Within HSE03, a nanosheet of HfS2 (hafnium sulfide) is found to have an electron affinity of 4.96 eV.